Simulation summary

* RbEuAs2O7 in R3m: DFT (PBEsol) energy to lift an f electron into the empty bands, in the Hubbard-I limit 8.4 eV
* tetragonal silver erbium sulfide (AgErS2) in No. 109: DFT (PBEsol) energy to lift an f electron into the empty bands, in the Hubbard-I limit 6.3 eV
* fergusonite YbTaO4 in No. 15: DFT (PBEsol) energy to lift an f electron into the empty bands, in the Hubbard-I limit 7.8 eV
* monoclinic europium gallium fluoride (EuGaF5) in No. 4: DFT (PBEsol) energy to lift an f electron into the empty bands, in the Hubbard-I limit 4.2 eV
* Eu2TiO4 in I4/mmm: DFT (PBEsol) energy to lift an f electron into the empty bands, in the Hubbard-I limit 1.7 eV
* Ce3Au3Sb4 in I-43d: DFT (PBEsol) energy to lift an f electron into the empty bands, in the Hubbard-I limit 2.8 eV
* orthorhombic samarium lutetium molybdenum telluride (Sm3Lu3MoTe2) in No. 38: DFT (PBEsol) energy to lift an f electron into the empty bands, in the Hubbard-I limit 5.4 eV
* rhombohedral barium europium bismuth oxide (Ba2EuBiO6) in No. 148: DFT (PBEsol) energy to lift an f electron into the empty bands, in the Hubbard-I limit 6.3 eV
* NaEuS2 in R-3m: DFT (PBEsol) energy to lift an f electron into the empty bands, in the Hubbard-I limit 7.6 eV
* cubic intermetallic DyRh4In3 in No. 229: DFT (PBEsol) energy to lift an f electron into the empty bands, in the Hubbard-I limit 3.7 eV
* Tm5Al2Si in Fmmm: DFT (PBEsol) energy to lift an f electron into the empty bands, in the Hubbard-I limit 4.4 eV
* tetragonal intermetallic Sm2MgCu2 in No. 127: DFT (PBEsol) energy to lift an f electron into the empty bands, in the Hubbard-I limit 5.2 eV
* tetragonal uranium nickel phosphide (UNi4P2) in No. 136: DFT (PBEsol) energy to lift an f electron into the empty bands, in the Hubbard-I limit 2.8 eV
* NaEuZnO3 in P63mc: DFT (PBEsol) energy to lift an f electron into the empty bands, in the Hubbard-I limit 7.5 eV
* tetragonal UIrPtAlSi in No. 129: DFT (PBEsol) energy to lift an f electron into the empty bands, in the Hubbard-I limit 3.1 eV
* orthorhombic uranium tungsten carbide (UWC2) in No. 62: DFT (PBEsol) energy to lift an f electron into the empty bands, in the Hubbard-I limit 2.6 eV
* hexagonal intermetallic CeMgGa in No. 189: DFT (PBEsol) energy to lift an f electron into the empty bands, in the Hubbard-I limit 1.7 eV
* monoclinic uranium tungsten carbide (U2W2C3) in No. 12: DFT (PBEsol) energy to lift an f electron into the empty bands, in the Hubbard-I limit 2.6 eV
* orthorhombic samarium thallium silicide (Sm4Tl3Si2) in No. 65: DFT (PBEsol) energy to lift an f electron into the empty bands, in the Hubbard-I limit 5.6 eV
* hexagonal rubidium neodymium beryllium oxide (RbNdBeO3) in No. 194: DFT (PBEsol) energy to lift an f electron into the empty bands, in the Hubbard-I limit 6.0 eV
* tetragonal potassium ytterbium magnesium oxide (KYbMg2O4) in No. 123: DFT (PBEsol) energy to lift an f electron into the empty bands, in the Hubbard-I limit 6.7 eV
* cubic intermetallic LiPrPtSn in No. 216: DFT (PBEsol) energy to lift an f electron into the empty bands, in the Hubbard-I limit 3.9 eV
* tetragonal intermetallic CePt4Al4 in No. 129: DFT (PBEsol) energy to lift an f electron into the empty bands, in the Hubbard-I limit 1.7 eV
* trigonal EuAc3O4Se2 in No. 156: DFT (PBEsol) energy to lift an f electron into the empty bands, in the Hubbard-I limit 8.1 eV